Crystal, Space group, Case, Method, Remark, Result, experimental value
Mg2Cd4S4TeSe, Cm, -, r²SCAN, -, calculated energy band gap 1.82 eV, -
InB2, No. 191, -, RPA@r²SCAN, doubtful: it includes the strain energy of another functional's geometry, E_form 0.48 eV per atom, -
CdTiO3, No. 161, -, HSE06, -, density ρ 6.126 g/cc; mean nearest-neighbor separation 1.935 Å; unit-cell parameter a 5.349 Å; unit-cell parameter c 13.67 Å; average distance from Cd to its 6 nearest neighbors 2.357 Å, "CdTiO3 (orthorhombic, Pnma): density 6.5 g/cm³ (298 K)"
FeNiGe2, No. 191, "(1,1) superlattice", GGA-PBEsol, -, E_form -0.24 eV per atom, -